Simulation summary

Task: estimate the r2SCAN meta-GGA result for monoclinic CsMoO4H [P2_1/c].
Answer: formation enthalpy -2.0 eV atom⁻¹

Q: What does r2SCAN meta-GGA give for hexagonal CoDySi3 [P-6m2]?
A: The ρ_calc is 6.47 g/cm³, the signed distance to the hull of all other phases (positive above) is -8 meV/atom and the electronic density of states at the Fermi level N(EF) is 0.17 per eV per atom.